{"compound": "initially bare TiN(100), after replacing 8.4 N per nm² by 3 F each", "system": "reaction N(surface) + 3 HF(g) → 3 F(surface) + NH3(g), 0.71 nm² cell", "method": "rev-vdW-DF2//r2SCAN+rVV10", "remark": "not checked against measurements; a rebuilt layer, which a real surface needn't reach", "mean reaction energy (from zero up to this coverage) [eV]": -2.77, "mean reaction energy (from 5.6 per nm² up to this coverage) [eV]": -1.94}
{"compound": "Ga–N bond scission in Ga(OH)₂(H₂O)-NHGa(OH)₂(H₂O), a molecular model of GaN, via acidic hydrolysis with H₃O⁺ in water", "system": "hydrolytic pathway, 1 M etchant, 3 added explicit waters", "method": "ωB97M-V/C-PCM//B3LYP-D4", "remark": "this method missed its lab check; the metal has fewer neighbors than in many solids, so may react far more easily than its film; the metal may hold too few waters; ωB97M-V's barriers on metals are below measured ones; forms with a further bridge, which can be much lower, were left out", "Gibbs energy barrier at 25 °C (largest rise from the reactants or any minimum reached first) [kJ/mol]": 57.2, "log10 of the Eyring rate per bond in s⁻¹ (25 °C, 1 mol/L of etchant)": 2.8}
{"compound": "surface-bound CH₂CHCHN(CH₂)CH₂ on silicon-terminated NiSi₂(111)", "method": "optB88-vdW//rev-vdW-DF2", "remark": "the same calculation in rev-vdW-DF2 missed its lab check", "formation energy (against CH4(g), NH3(g) and H2(g)) [eV]": 4.83}
{"compound": "Ir(111)-(2×2) with 0.25 ML of O in fcc sites", "system": "O atom (bonded to C; one of 6 alike) of intact adsorbed dicobalt hexacarbonyl tert-butylacetylene, θ = 0.98 nm⁻²", "method": "RPBE ΔSCF on r2SCAN+rVV10 geometries", "remark": "not checked against measurements; at best metastable, as a reacted form is lower; a charge-transfer final state, so the main line may lie higher", "core-level O 1s binding-energy shift (relative to O bonded to C in gaseous CCTBA, after adding the adsorbate-free surface's work function) [eV]": -0.66}
{"compound": "clean monoclinic ZrO₂(-111) slab", "system": "surface O atom (bonded to 2 Zr, and to Mo of the adsorbate; 0.2 Å above the adsorbate-free surface's top heavy atom) beside the adsorbed product of the step MoO2Cl2 → MoO2Cl* + Cl*, θ = 0.75 nm⁻²", "method": "r2SCAN+rVV10", "remark": "the product may have lower forms", "shortest bond length O-Zr [Å]": 2.31, "longest bond length O-Zr [Å]": 2.43, "bond length O-Mo (to the adsorbate) [Å]": 1.84}
{"compound": "CaF2-type CoSi₂", "system": "V_Co-mediated Mo_Co diffusion, path: the lowest for long-range travel", "method": "GGA-PBEsol", "remark": "not checked against measurements", "migration barrier at a hydrostatic volume change of -1.5% [eV]": 2.657, "migration barrier at a hydrostatic volume change of +1.5% [eV]": 2.476, "migration barrier at -2% biaxial strain in the (001) plane in the most favourable orientation [eV]": 2.460, "migration barrier at +2% biaxial strain in the (001) plane in the most favourable orientation [eV]": 2.432, "migration barrier at -1% strain under uniaxial stress along [100] in the most favourable orientation [eV]": 2.560, "migration barrier at +1% strain under uniaxial stress along [100] in the most favourable orientation [eV]": 2.488}
{"compound": "Sn_2 on low-temperature (α) cristobalite SiO₂(101), 4.9 F·nm⁻²", "system": "lowest-energy structure lying parallel to the surface", "method": "r2SCAN+rVV10", "remark": "the flat form isn't level", "shortest Sn-Sn distance within the cluster [Å]": 2.76, "shortest distance to a surface O atom [Å]": 3.45, "net Bader charge on the cluster [e]": 0.09, "net Hirshfeld spin moment on the cluster [μB]": 1.9, "adhesion energy against the free cluster frozen in this shape (positive if bound) [eV]": 0.29}
{"compound": "the reaction Al(CH3)3* + RhCl3* → Al(CH3)3Cl* + RhCl2* on Al/Rh-terminated RhAl(110)", "method": "r2SCAN+rVV10//rev-vdW-DF2", "remark": "the same calculation in rev-vdW-DF2 missed its lab check; close to its periodic image, so may depend on the cell's size; further bonds break past the saddle", "activation barrier from the separately adsorbed reactants [eV]": 0.21}
{"compound": "gaseous IrF2Cl⁻", "system": "doublet, anion of: chlorodifluoroiridium", "method": "ωB97M-V//ωB97X-D3(BJ)", "remark": "a ground state's spin is unsure", "electronic energy of the quartet relative to the doublet [eV]": 0.07}
{"compound": "[Cu(C₂HO₄)(H₂O)₅]⁺ in aqueous solution", "system": "octahedral, doublet, ligand bound by 1 carboxyl O, protonated at carboxyl O; ligand, in any protonation state: oxalate", "method": "B3LYP-D4/C-PCM with no outer waters", "O-H bond length of the most positive H [Å]": 0.972, "zero-point energy [kJ/mol]": 419.6, "coordination number of Cu": 6}
{"compound": "surface dissociation step O₂(ad) → 2 O(ad) on rhodium(111) with a pre-existing oxygen coverage of 6.0 atoms per nm²", "system": "in-plane cell area 1.01 nm²", "method": "rev-vdW-DF2", "remark": "not checked against measurements", "reaction energy (each species adsorbed separately) [eV]": -1.97}
{"compound": "O₃(a) → O₂(a) + O(a) on the Ru(10-11) facet", "method": "RPBE//rev-vdW-DF2", "remark": "it probably has a faster way to split; no saddle, as the path falls straight to the products; a reactant or product has no intact minimum", "energy of the proposed path's top relative to the gas-phase reactant [eV]": -3.21}
{"compound": "unimolecular decomposition of ReCl₄(g) to ReCl₃(g) and Cl(g)", "method": "CCSD(T)//ωB97X-D3(BJ)", "remark": "not checked against measurements", "bond dissociation energy at 0 K [eV]": 3.13}
{"compound": "the gas-phase oxidative addition RhCl(PF3) + HCl → RhHCl2(PF3)", "method": "r2SCAN-D4//ωB97X-D3(BJ)", "remark": "the same calculation in ωB97M-V missed its lab check on activation energies", "activation enthalpy at 298 K (from separated reactants, triplet path) [kJ/mol]": -15.6}
{"compound": "amorphous phase of In-Ga-Zn-O with 4:2:3 cation stoichiometry", "system": "O atom (neighbours Ga at 1.81 Å (which has 4 O), Zn at 1.92 Å (4 O), In at 2.23 Å (5 O); 3.45 Å from the defect) at an O vacancy (charge 0; the missing O was bonded to 2 In and 2 Zn; nearest metals In at 1.7 Å, In at 2.2 Å, Zn at 2.2 Å, Zn at 2.6 Å and In at 3.4 Å)", "method": "LAK with a full core hole on r2SCAN geometries", "remark": "such values missed their lab check; a learned potential made the glass", "shift of the onset of the O K-edge absorption (relative to the same atom without the defect) [eV]": -0.50, "shift of the centroid of the O K-edge absorption (relative to the same atom without the defect) [eV]": 0.40}
{"compound": "SiHF₂ adsorbate on Si-terminated RhSi(011) with the MnP structure (lattice axes b < a < c)", "method": "optB88-vdW//rev-vdW-DF2", "remark": "the same calculation in rev-vdW-DF2 missed its lab check", "formation energy (against HF(g), SiH4(g) and H2(g)) [eV]": -3.69}
{"compound": "H₂O₂ on clean Co(0001)", "system": "1.19 intact molecules per nm²", "method": "rev-vdW-DF2", "remark": "the same calculation in r2SCAN+rVV10 missed its lab check; at best metastable, as a reacted form is lower in r2SCAN+rVV10", "adsorption energy (negative if bound) [eV]": -0.56}
{"compound": "cubic SiC (3C, F-43m) doped with 7.6×10²⁰ cm⁻³ P (1.56% of the C sites)", "system": "neutral dopants arranged periodically, fixed undoped r2SCAN cell, without spin-orbit interaction", "method": "TASK on r2SCAN geometries", "remark": "not checked against measurements", "shift on doping of the lowest level into which the conduction band edge splits [eV]": -0.209, "spectral weight of the lowest level into which the conduction band edge splits [%]": 33, "shift on doping of the second-lowest level into which the conduction band edge splits [eV]": -0.018, "spectral weight of the second-lowest level into which the conduction band edge splits [%]": 67}
{"compound": "amorphous Si₃N₄ with 4.3×10¹⁴ cm⁻² NH₂ and 4.3×10¹⁴ cm⁻² NH", "system": "reaction [C2H3O2]* + Hf(NEtMe)4 → NEtMe* + [C2H3O2]Hf(NEtMe)3 (Hf(NEtMe)4 = tetrakis(ethylmethylamido)hafnium) at a full inhibitor layer of acetic acid (bound by AcOH + NH2* → C2H3O2* + NH3; 4.3 per nm²), less one molecule per cell,, 1.16 nm² slab cell, gas phase at 10 Pa", "method": "transition-state theory on r2SCAN+rVV10", "remark": "not checked against measurements; crowded by its periodic images; from a constrained structure, not a true saddle; its edge-sharing tetrahedra may be unusually reactive; one patch of a glass that a learned potential made; the slab has a lower form; with estimated vibrations", "log10 of the prefactor of the reaction from the adsorbed state in s⁻¹ (250 °C)": 13.1, "log10 of the rate constant of the reaction from the adsorbed state in s⁻¹ (250 °C)": -8.1}
{"compound": "MgCl2(10-14)", "system": "ligand transfer Cl* + HBr → Br* + HCl, which hands Br to a top Mg atom (originally bonded to 5 Cl), 1.56 nm² cell", "method": "r2SCAN+rVV10", "length of the new Br-Mg bond in the product [Å]": 2.54}
{"compound": "tetragonal (P42/nmc) HfO2 with Sc on 3.12% of the cation sites and H on 1.56% of the anion sites", "system": "stress-free, one quasi-random Hf31ScO63H cell", "method": "r2SCAN+rVV10", "volume per cation site [Å³]": 32.89}
{"compound": "magnesium oxide (MgO)", "space_group": "Fm-3m", "system": "P incorporated on the O sublattice (PO), charge +2, spin 1/2, about C2 symmetry, nucleus: Mg with 5 O at 1.93 to 2.18 Å and 1 P at 2.41 Å, 2.41 Å from the atom with the most spin, mean of 2 alike", "method": "r2SCAN on HSE06 geometries", "remark": "this charge is never the stable one; the isotropic part lacks core polarization", "isotropic ²⁵Mg hyperfine coupling a [MHz]": -8.66, "axial ²⁵Mg hyperfine coupling b (A∥ = a + 2b) [MHz]": -2.08}
{"compound": "two-atom system of uncharged Br and Xe in free space", "system": "lowest-lying state found, central collision (b = 0), energy in the centre-of-mass frame", "method": "scalar-relativistic PBE0", "remark": "not checked against measurements", "distance of closest approach (at 1000 eV) [Å]": 0.689, "distance of closest approach (at 3000 eV) [Å]": 0.4826}
{"compound": "two-atom system of uncharged N and Hf in free space", "system": "lowest-lying state found, central collision (b = 0), energy in the centre-of-mass frame", "method": "scalar-relativistic CCSD(T)", "remark": "not checked against measurements", "distance of closest approach (at 300 eV) [Å]": 0.655, "distance of closest approach (at 1000 eV) [Å]": 0.4552, "distance of closest approach (at 3000 eV) [Å]": 0.3066}
{"compound": "the aqueous cleavage of the Ga-N bond of GaCl2(H2O)-NH2 (a cluster model of GaN) by OH⁻", "system": "3 further explicit waters, etchant at 1 mol/L, hydrolysis", "method": "PBE0-D3(BJ)/SMD//B3LYP-D4", "remark": "this method missed its lab check; the metal has fewer neighbors than in many solids, so may react far more easily than its film; the metal may hold too few waters; ωB97M-V's barriers on metals are below measured ones", "Gibbs energy barrier at 25 °C (largest rise from the reactants or any minimum reached first) [kJ/mol]": 25.3, "log10 of the Eyring rate per bond in s⁻¹ (25 °C, 1 mol/L of etchant)": 8.4}
{"compound": "zinc-blende GaAs", "system": "B–vacancy defect pair (BGa–VGa), at the energy minimum of the migration path", "method": "GGA-PBEsol", "remark": "the same calculation in r2SCAN missed its lab check", "lowest principal value of the elastic dipole (positive if it expands the crystal) (charge -3, Fermi level at the valence band top) [eV]": -17.8, "middle principal value of the elastic dipole (positive if it expands the crystal) (charge -3, Fermi level at the valence band top) [eV]": -17.3, "highest principal value of the elastic dipole (positive if it expands the crystal) (charge -3, Fermi level at the valence band top) [eV]": -14.7}
{"compound": "amorphous Al2O3 with 7.2 OH per nm²", "system": "surface O atom (bonded to H and Al, and to C of the adsorbate; 1.4 Å below the adsorbate-free surface's top heavy atom) beside intact adsorbed CH2, coverage 0.90 per nm²", "method": "PBEsol ΔSCF on r2SCAN+rVV10 geometries", "remark": "one small patch, and a learned potential made the glass; the surface is metastable, as it has a lower form; at best metastable, as a reacted form is lower; a bond of the surface opens", "core-level O 1s binding energy (from the vacuum level of the adsorbate-free surface, calibrated to one measured line) [eV]": 538.24, "core-level O 1s binding-energy shift (relative to the substrate's own line) [eV]": 2.20}
{"compound": "(Gd, Nb) co-doped monoclinic ZrO₂ (P21/c) with 3.12% Gd and 3.12% Nb on the cation sites", "system": "unstressed, disorder represented by a single Zr₃₀GdNbO₆₄ quasirandom cell", "method": "r2SCAN+rVV10", "mean Bader charge of Gd [e]": 2.20, "mean Bader charge of Zr [e]": 2.68, "mean Bader charge of Nb [e]": 2.87, "mean Bader charge of O [e]": -1.34}
{"compound": "zincblende GaN with 33.3% Nd cation substitution", "system": "unstressed, disorder represented by a single Ga₃₂Nd₁₆N₄₈ quasirandom cell", "method": "DFT-LDA", "remark": "not checked against measurements", "lattice constant a [Å]": 4.749}
{"compound": "non-crystalline InGaZnO₄", "system": "Zn atom (bonded to 4 O; 3.93 Å from the defect) at an O vacancy holding two H (charge 0; as two H on metals; the missing O was bonded to 1 In and 2 Ga; nearest metals Ga at 2.0 Å, Ga at 2.0 Å, In at 2.4 Å, Zn at 2.9 Å and Zn at 3.0 Å)", "method": "HSE06 on r2SCAN geometries", "remark": "such values missed their lab check; a learned potential made the glass", "quadrupole coupling C_Q of ⁶⁷Zn [MHz]": 28.4}
{"compound": "the gas-phase dissociation Mg(vinyl)Cl⁺ → Mg(vinyl) + Cl⁺", "method": "ωB97M-V//ωB97X-D3(BJ)", "remark": "not checked against measurements", "dissociation energy at 0 K [eV]": 8.94}
{"compound": "amorphous phase of In-Ga-Zn-O with 2:1:1 cation stoichiometry", "system": "O atom (bonded to 3 In and 1 Zn; 3.31 Å from the defect) at an O vacancy holding one H (charge -1; as H on metal; the missing O was bonded to 3 In and 1 Zn; nearest metals Zn at 1.8 Å, In at 2.2 Å, In at 2.7 Å, In at 2.8 Å and In at 3.4 Å)", "method": "LAK on r2SCAN geometries", "remark": "such values missed their lab check; a learned potential made the glass; it may ionize in a larger cell; metals trap two of the electrons, and in HSE06 such forms are almost never as stable as charge +1; the sign means little, as η is near 1", "quadrupole coupling C_Q of ¹⁷O [MHz]": -2.97}